{"formula": "clean W(110) vs. a-Si₃N₄ bearing 4.3 NH₂/nm² and 4.3 NH/nm²", "case": "initial uptake of dichlorobis(cyclopentadienyl)hafnium after the inhibitor acetylacetone (enol) (100 Pa; a full layer wherever it stays), precursor gas at 10 Pa", "xc": "transition-state theory on rev-vdW-DF2//r2SCAN+rVV10 (no better than guessing on published processes)", "remark": "this method missed its lab check on sticking probabilities; first steps on ideal surfaces, not a film's selectivity; one patch of a glass that a learned potential made; the limits are for a further step that takes 1 s or no time; the reference surface relaxed to a lower form; the slab has a lower form; this approach missed its lab check on selectivity; uptake on W(110) may be too high", "lower bound on log10(r_uptake on W(110) / r_uptake on Si₃N₄) at 150 °C": -12.3, "lower bound on log10(r_uptake on W(110) / r_uptake on Si₃N₄) at 250 °C": -12.8, "lower bound on log10(r_uptake on W(110) / r_uptake on Si₃N₄) at 350 °C": -12.8, "upper limit of log10 of the uptake rate on W(110) over that on Si₃N₄ at 150 °C": -0.1, "upper limit of log10 of the uptake rate on W(110) over that on Si₃N₄ at 250 °C": -0.4, "upper limit of log10 of the uptake rate on W(110) over that on Si₃N₄ at 350 °C": -0.3}